Computed values

TaN (tantalum(III) nitride) in P-6m2, #187, vacancies created by randomly removing Ta atoms, 5.9 per 100 lattice sites, or 12% of the Ta sites, atoms at rest, averaged over directions by LDA + Kubo-Greenwood on PBEsol geometries (remark: not checked against measurements; unreliable and perhaps mostly an artifact, as the method gives even the perfect crystal a sizable resistivity; the host has few or slow carriers, so it may be off severalfold) => residual resistivity 519 μΩ cm, residual resistivity per defect concentration 88 μΩ cm per % of sites